At the mTASK level, Au4Ag7Sb (C2/m, no. 12) shows an electronic DOS in a window of about ±0.4 eV centered on the Fermi energy of 0.226 states/eV per atom.

At the SevenNet-0 (machine-learned potential) level, RuCo5Al6 (Cmmm, no. 65) shows a Voigt–Reuss–Hill shear modulus of 66.76 GPa, a Young's modulus (Voigt–Reuss–Hill average) of 179.7 GPa, a Poisson's ratio (Hill) of 0.346, a polycrystalline longitudinal sound velocity of 6.644 km/s, an aggregate shear-wave velocity VS of 3.223 km/s and a Debye temperature ΘD from the average sound velocity of 470.9 K.

At the HSE06 level, the (010) surface of Sc5AlN6 (Cmmm, no. 65) (slab thickness = 13.2 Å) shows a theoretical E_gap of 1.18 eV.

At the MACE-MPA-0 (machine-learned potential) level, Ca3Ni7Si2 (R-3m, no. 166) shows a Voigt–Reuss–Hill shear modulus of 42.26 GPa, a Young's modulus (Voigt–Reuss–Hill average) of 109.3 GPa, a c11 of 139.0 GPa, a c12 of 54.39 GPa, a c13 of 60.37 GPa and a c33 of 170.2 GPa.